Simulation summary

According to r2SCAN+rVV10, tetragonal (P42/nmc) HfO2 with Ga on 9.38% of the cation sites and V on 9.38% of the cation sites (stress-free, one quasi-random Hf26Ga3V3O64 cell) (remark: the tetragonal cell is distorted, and is tetragonal only on average) has an average dynamical charge of Ga, Born (transverse) of 3.31 e, an average dynamical charge of Hf, Born (transverse) of 5.26 e, an average dynamical charge of V, Born (transverse) of 5.35 e and an average dynamical charge of O, Born (transverse) of -2.54 e.